Simulation summary

At the r²SCAN+rVV10 level, cubic antimony(III) oxide shows a ρ of 5.67 g/cm^3, an energy relative to competing phases of -32 meV atom⁻¹ and a cohesive energy of 4.27 eV per atom. As measured, Sb2O3 (Fd-3m) has a density of 5.5 g/cm³ (senarmontite, specific gravity of mineral). As measured, Sb2O3 (phase not stated) has a cohesive energy of 4.0547 eV per atom (0 K).
At the r²SCAN+U level, Bi3FeO7 (space group P2_1) shows a ρ of 8.61 g/cm^3 and an energy relative to competing phases of 63 meV atom⁻¹.
According to r²SCAN+rVV10, cristobalite-like germanium diselenide (space group I-42d) has a ρ of 4.73 g/cm^3, an energy relative to competing phases of -34 meV atom⁻¹ and a cohesive energy of 3.46 eV per atom. When GeSe2 (amorphous) is measured, the density is 4.16 g/cm³ (293 K). When GeSe2 (phase not stated) is measured, the cohesive energy is 3.14 eV per atom (heats of formation).
According to r²SCAN+U, Pb2MnReO6 (space group I4mm) has a ρ of 8.96 g/cm^3 and an energy relative to competing phases of 6 meV atom⁻¹.
According to r²SCAN+U, hexagonal cesium magnesium chloride has a ρ of 3.07 g/cm^3 and an energy relative to competing phases of -31 meV atom⁻¹. In experiments on it, the density is 3.09 g/cm³ (hexagonal, CsNiCl3 type, single crystal, X-ray density).
According to r²SCAN, Zr2CN (space group R-3m) has a ρ of 6.88 g/cm^3, an energy relative to competing phases of 7 meV atom⁻¹, a cohesive energy of 7.46 eV per atom and a density of states at the Fermi energy of 0.25 per eV per atom.
According to r²SCAN+rVV10, AgNbF6 (space group R-3) has a ρ of 4.34 g/cm^3, an energy relative to competing phases of 13 meV atom⁻¹ and a cohesive energy of 4.76 eV per atom.
According to r²SCAN, Sr3Fe2O5 (space group Immm) has a ρ of 5.22 g/cm^3, an energy relative to competing phases of 50 meV atom⁻¹ and a cohesive energy of 5.29 eV per atom.
At the DFT-LDA level, Ti3RhC2 (space group P6_3/mmc) shows a ρ of 6.62 g/cm^3, an energy relative to competing phases of 40 meV atom⁻¹ and a density of states at the Fermi energy of 0.31 per eV per atom.
At the r²SCAN level, Ba3PdSb2 (space group Pnma) shows a ρ of 5.75 g/cm^3 and a cohesive energy of 3.72 eV per atom.
At the r²SCAN level, U3Co2Si7 (space group Cmmm) shows a ρ of 8.69 g/cm^3, an energy relative to competing phases of -2 meV atom⁻¹, a cohesive energy of 5.38 eV per atom and a density of states at the Fermi energy of 0.51 per eV per atom.
According to r²SCAN, LiMgAlH6 (space group P321) has a ρ of 1.35 g/cm^3, an energy relative to competing phases of -12 meV atom⁻¹ and a cohesive energy of 2.57 eV per atom.